Y6GaSb2 [P-62m], (10-10) surface, 14.1 Å film | r2SCAN meta-GGA | mean NN distance 3.052 angstrom | distance between the top and bottom atomic planes of the slab 12.19 angstrom | minimum interatomic distance 2.947 angstrom
CaMg₅Cu₂ [#71], (010) slab, 4.1 Å film | r2SCAN meta-GGA (remark: doubtful) | DOS within ~0.2 eV of EF 0.766 states/eV per atom
PdCd, slab cut parallel to the (110) plane, about 11 Å thick, with Ag for the outermost Cd | r2SCAN meta-GGA | work function 4.68 eV
FeCo₂F₆ [#162], copper replacing cobalt (CuCo), 1 in 6 | OFR2 | net spin magnetization integrated over the cell 1.079 μ_B | maximum atom-resolved spin moment 3.790 μ_B
ZrAl3 [C2/m], neutral H interstitial, 32-atom cell, Al-rich | DFT-LDA (remark: doubtful: it includes the strain energy of another functional's geometry) | formation energy 0.02 eV
Ca₃Pt₆PdB₂ [#12], copper replacing platinum (CuPt), 1 in 18 | HSE06 hybrid DFT | substitution energy 1.22 eV
Nb₂VC₂ [#127] | LAK | heat of formation -0.36 eV/atom
PuBi [Fm-3m], W substituting for Pu, 1 in 16 | DFT (PBEsol) | substitution energy 4.19 eV
BaSrSbI [#160], germanium replacing antimony (GeSb), 1 in 7 | HSE06 hybrid DFT | unit-cell edge length a 4.970 angstrom | c-axis lattice parameter 24.14 angstrom | mean distance between the dopant and its 6 nearest neighbours 3.278 angstrom | relative change in volume per atom -0.535 %
Cs5CuSb2 [R-3m], (10-10) surface, 9.2 Å film | DFT (PBEsol) | work function 1.60 eV
CsRu₂As₂ [#139] | HSE06 hybrid DFT | DOS within ~0.2 eV of EF 0.478 states/eV per atom
Hg2Zn2STe3 [Cm] | HSE06 hybrid DFT | minimum interatomic distance 2.368 angstrom
Ga5AlPSb5 [P1] | r2SCAN meta-GGA | unit-cell edge length a 4.270 angstrom | lattice constant b 7.390 angstrom | c-axis lattice parameter 11.27 angstrom
Ta₃Nb₄ [#139], (110) slab, 9.3 Å film | HSE06 hybrid DFT (remark: doubtful: it includes the strain energy of another functional's geometry) | surface energy 2.38 J/m^2
BaMg₆Sn₂ [#123], neutral antisite tin on the magnesium sublattice (SnMg) (14-fold site), 36-atom cell | r2SCAN+SOC | DOS within ~0.4 eV of EF 0.317 states/eV per atom
NbFeB₄ [#191], neutral interstitial oxygen atom (Oᵢ), 24-atom cell, from the pure elements | DFT (PBEsol) | formation energy 3.68 eV